Calculated properties

compound, case, functional, electron affinity (EA) [eV]
Zr₂TiS₆, "Va_S⁰ defect (next to 1 Ti and 2 Zr) in a sheet, periodic cell with 27 atoms", hybrid DFT (HSE06), 5.02